First-principles data

Compound  Space group  Method  ρλ figure of merit along the worst transport axis [×10⁻¹⁶ Ω m²]
YMg₃Cu₈  R3m, #160  DFT-r2SCAN  16.0